Calculated properties

We ran DFT-HSE06 on the Cr-Ga pair (Cr_i–Ga_Si) in diamond cubic Si (Fd-3m) (charge +1, spin 2, about Cs symmetry, nucleus: Cr with 1 Ga at 2.46 Å and 9 Si at 2.52 to 2.82 Å, part of the defect and with the most spin) (remark: transition-metal guests' couplings missed their lab check; the orbital term is left out, and may be large) and found that its smallest-magnitude principal value of the ⁵³Cr hyperfine tensor is 11.4 MHz, its ⁵³Cr principal hyperfine coupling constant (intermediate in magnitude) is 20.7 MHz, its ⁵³Cr A-tensor principal component of largest magnitude is 21.0 MHz and its core-polarization correction to the Fermi-contact hyperfine coupling of chromium-53 is 49.5 MHz.